DFT results

We ran r2SCAN on Ga2Pd5Ca (space group Immm, No. 71) and found that its volume-normalised absorption cross-section of a small spherical particle in water over 400–700 nm is 16 μm²/μm³ and its volume-normalised absorption cross-section of a small spherical particle in water over 700–1350 nm is 5.0 μm²/μm³.
We ran r2SCAN on Au6CuPd2 (space group C2/m, No. 12) and found that its volume-normalised absorption cross-section of a small spherical particle in water over 400–700 nm is 23 μm²/μm³ and its volume-normalised absorption cross-section of a small spherical particle in water over 700–1350 nm is 4.2 μm²/μm³.
We ran r2SCAN+U on FeCaSrBaO6 (space group F-43m, No. 216) and found that its volume-normalised absorption cross-section of a small spherical particle in water over 400–700 nm is 8.6 μm²/μm³ and its volume-normalised absorption cross-section of a small spherical particle in water over 700–1350 nm is 3.2 μm²/μm³.
We ran r2SCAN on PdNiSrGe2 (space group I-4m2, No. 119) and found that its volume-normalised absorption cross-section of a small spherical particle in water over 400–700 nm is 21 μm²/μm³ and its volume-normalised absorption cross-section of a small spherical particle in water over 700–1350 nm is 9.9 μm²/μm³.
When GaRuV2 (space group F-43m, No. 216) is calculated with r2SCAN, the volume-normalised absorption cross-section of a small spherical particle in water over 400–700 nm is 7.3 μm²/μm³ and the volume-normalised absorption cross-section of a small spherical particle in water over 700–1350 nm is 1.7 μm²/μm³.
We ran r2SCAN on Ti4C3N (space group R-3m, No. 166) and found that its volume-normalised absorption cross-section of a small spherical particle in water over 400–700 nm is 9.9 μm²/μm³ and its volume-normalised absorption cross-section of a small spherical particle in water over 700–1350 nm is 9.4 μm²/μm³.
We ran r2SCAN on Ga3Au3Pd (space group C2/m, No. 12) and found that its volume-normalised absorption cross-section of a small spherical particle in water over 400–700 nm is 16 μm²/μm³ and its volume-normalised absorption cross-section of a small spherical particle in water over 700–1350 nm is 3.6 μm²/μm³.
When Au4Mg4Sr3 (space group Immm, No. 71) is calculated with r2SCAN, the volume-normalised absorption cross-section of a small spherical particle in water over 400–700 nm is 28 μm²/μm³ and the volume-normalised absorption cross-section of a small spherical particle in water over 700–1350 nm is 3.9 μm²/μm³.
We ran r2SCAN+rVV10 on InY6Ge2Se3 (space group C2/m, No. 12) and found that its volume-normalised absorption cross-section of a small spherical particle in water over 400–700 nm is 19 μm²/μm³ and its volume-normalised absorption cross-section of a small spherical particle in water over 700–1350 nm is 8.8 μm²/μm³.
We ran r2SCAN on Ga2Pd9Sc (space group P4/mmm, No. 123) and found that its volume-normalised absorption cross-section of a small spherical particle in water over 400–700 nm is 12 μm²/μm³ and its volume-normalised absorption cross-section of a small spherical particle in water over 700–1350 nm is 4.6 μm²/μm³.
We ran r2SCAN on ScPd15Zn4 (space group P4/mmm) and found that its volume-normalised absorption cross-section of a small spherical particle in water over 400–700 nm is 16 μm²/μm³ and its volume-normalised absorption cross-section of a small spherical particle in water over 700–1350 nm is 5.6 μm²/μm³.
When Rh2NiZr3 (space group Cmmm, No. 65) is calculated with r2SCAN, the volume-normalised absorption cross-section of a small spherical particle in water over 400–700 nm is 17 μm²/μm³ and the volume-normalised absorption cross-section of a small spherical particle in water over 700–1350 nm is 5.7 μm²/μm³.